Calculated properties

ordered AgBTe0.25S0.25Se1.5 (space group P1) | HSE06 (remark: doubtful: it includes the strain energy of another functional's geometry) | alloy formation enthalpy from the P1 parent compounds Ag2B2SSe3 and Ag2B2TeSe3 -1.507 meV per atom